RuAl₂ (No. 70), Na(Al) defect, 1 out of 32 by r2SCAN → lattice constant a 4.703 Å, lattice constant b 7.981 Å, lattice constant c 8.855 Å, mean distance from the doped site to its 10 nearest neighbours 2.708 Å, change in volume per atom 0.755 %
AuAgS₄ (No. 13) by r2SCAN → lattice constant a 8.052 Å, lattice constant b 4.240 Å, lattice constant c 8.661 Å
As₂Se₃, Si(As) defect (6-fold site) in a sheet, 25% Si-doped by r2SCAN → lattice constant a 3.733 Å, lattice constant b 9.385 Å, height between the outermost atoms 5.702 Å, mean distance from the doped site to its 6 nearest neighbours 2.532 Å, change in area per atom -3.361 %
ordered Ga₀.₂₅Al₀.₇₅Sb (No. 9), Si(Al) defect (site 1 of 3), 1 out of 12 by r2SCAN → lattice constant a 8.807 Å, lattice constant b 17.39 Å, lattice constant c 7.537 Å, mean distance from the doped site to its 4 nearest neighbours 2.651 Å, change in volume per atom -0.091 %
W₆Ni₇ (No. 166) by r2SCAN → lattice constant a 4.720 Å, lattice constant c 25.64 Å, density 15.24 g/cm³, mean distance to the nearest neighbour 2.466 Å, shortest distance between two atoms 2.347 Å
orthorhombic perovskite ScAlO₃, Ge(Al) defect, 12.5% Ge-doped by HSE06 → lattice constant a 5.246 Å, lattice constant b 7.292 Å, lattice constant c 4.949 Å, mean distance from the doped site to its 6 nearest neighbours 2.019 Å, change in volume per atom 2.350 %
Cs₂LiMnO₄ (No. 36), F(O) defect (site 2 of 3), 1 out of 16 by HSE06 → lattice constant a 6.000 Å, lattice constant b 12.26 Å, lattice constant c 8.262 Å, change in volume per atom 0.710 %
ordered GeS₀.₃₇₅Se₀.₅Te₀.₁₂₅ (No. 6), Al(Ge) defect (site 5 of 8), 1 out of 16 by r²SCAN+rVV10 → lattice constant a 9.205 Å, lattice constant b 3.746 Å, lattice constant c 10.70 Å, mean distance from the doped site to its 3 nearest neighbours 2.368 Å, change in volume per atom -1.402 %
CoCuF₆ (No. 148), Rh(Co) defect, 1 out of 4 by r2SCAN → lattice constant a 4.836 Å, lattice constant c 13.31 Å, mean distance from the doped site to its 6 nearest neighbours 1.922 Å, change in volume per atom -2.860 %
kesterite-type Cu₂ZnGeTe₄, W(Cu) defect (site 2 of 2), 1 out of 8 by r2SCAN → lattice constant a 6.075 Å, lattice constant c 12.09 Å, mean distance from the doped site to its 4 nearest neighbours 2.585 Å, change in volume per atom 2.593 %
ScPtNiGa (No. 187) by r2SCAN → lattice constant a 4.163 Å, lattice constant c 8.385 Å, density 9.721 g/cm³, mean distance to the nearest neighbour 2.568 Å, shortest distance between two atoms 2.480 Å
MoNbAs3 (C2/m), P substituting for As (next to 3 Mo and 1 Nb), 1 in 18 by r2SCAN → lattice constant a 13.99 Å, lattice constant b 3.301 Å, lattice constant c 10.04 Å, mean distance from the doped site to its 4 nearest neighbours 2.452 Å, change in volume per atom -0.285 %